First-principles data

With r2SCAN+rVV10 with dielectric-dependent hybrid r2SCAN band edges, we obtain for a F-43m InP (110)/I-42d ZnSnAs2 (110) stack (remark: not checked against measurements) a valence offset (film less substrate) of -0.54 eV and a conduction offset (film less substrate) of 0.37 eV.

With r2SCAN+rVV10, we obtain for an I-42d ZnSnAs2 (100)/I-42d ZnSnP2 (100) stack, fit 2 (remark: not checked against measurements) a valence offset (film less substrate) of 0.39 eV and a conduction offset (film less substrate) of -0.62 eV.

Calculations on a P-4m2 HgCdTe2 (100) [zincblende (110)]/P2_1/c Pb2O3 (100) stack with r2SCAN+rVV10 with HSE06 band edges yield a valence offset (film less substrate) of 1.79 eV and a conduction offset (film less substrate) of 0.24 eV.

With r2SCAN+rVV10 with HSE06 band edges, we obtain for a R3m MoS2 (0001)/F-43m GaAs (110) stack a valence offset (film less substrate) of -0.49 eV and a conduction offset (film less substrate) of -0.39 eV.

With r2SCAN+rVV10 with dielectric-dependent hybrid r2SCAN band edges, we obtain for an I-42d MgGeAs2 (001)/F-43m CuI (100) stack (remark: not checked against measurements) a valence offset (film less substrate) of -0.36 eV and a conduction offset (film less substrate) of -1.61 eV.

With r2SCAN+rVV10, we obtain for a F-43m AlSb (110)/P-4m2 InGaSb2 (100) [zincblende (110)] stack, fit 3 (remark: this method missed its lab check) a valence offset (film less substrate) of -0.52 eV and a conduction offset (film less substrate) of 0.88 eV.

Calculations on a Pnma SrHfO3 (010)/Fd-3m Ge (100) stack with r2SCAN+rVV10 (remark: this method missed its lab check) yield a valence offset (film less substrate) of -2.86 eV and a conduction offset (film less substrate) of 1.44 eV. As measured, the interface of SrHfO3 with Ge has a valence band offset of 3.27 eV (Ge's edge is the higher).

With r2SCAN+rVV10 with HSE06 band edges, we obtain for a P-3m1 BaMg2Bi2 (0001)/P4_2/nmc ZrO2 (001) stack a valence offset (film less substrate) of 5.18 eV and a conduction offset (film less substrate) of 0.06 eV.